First-principles data

crystal & symmetry & system & theory & work function [eV] \\
\hline
NaCrTe$_{2}$ & P6$_{3}$mc & (10$\bar{1}$0) surface & r²SCAN & 4.86 \\
V$_{4}$AlC$_{4}$ & I4/m & (100) surface & PBEsol & 4.32 \\
Mn$_{2}$B$_{5}$ & P6$_{3}$/mmc & (10$\bar{1}$1) surface, NM calculation & r²SCAN & 4.91 \\
Co$_{2}$Zn$_{2}$Al & I4/mmm & (001) surface & r2SCAN+rVV10 & 3.91 \\
Hf$_{4}$VC$_{3}$As$_{2}$ & P$\bar{3}$m1 & (10$\bar{1}$2) surface & PBEsol & 4.07 \\
Fe$_{5}$Ga$_{2}$Al & I4/mmm & (112) surface & r²SCAN & 4.24 \\
FeNi2Pt2 & P4/m & (100) surface & r²SCAN & 4.63 \\
CoPd$_{5}$Ge$_{2}$Si & Amm2 & (010) surface & r²SCAN & 4.67 \\